| Compound | Case | Method | Remark | Nuclear quadrupole coupling constant C_Q of ⁷¹Ga [MHz] |
|---|---|---|---|---|
| glassy InGaZnO$_4$ | Ga atom (bonded to 4 O; 3.37 Å from the defect) at an O vacancy (charge +2; the missing O was bonded to 1 In and 3 Zn; nearest metals Zn at 2.2 Å, In at 2.2 Å, Zn at 2.4 Å, Zn at 2.5 Å and Zn at 3.3 Å) | HSE06 on r²SCAN geometries | such values missed their lab check; a learned potential made the glass | -15.0 |